Simulation summary

| compound | symmetry | functional | CBM effective mass [m₀] |
|---|---|---|---|
| NaTlMoCl6 | #163 | r2SCAN+U+rVV10 | 7.00 |
| Zn8Se7S | F-43m | r²SCAN | 0.14 |
| GaCrTeO6 | #102 | r2SCAN+U | 0.43 |
| CuIrS2 | #12 | r²SCAN | 0.52 |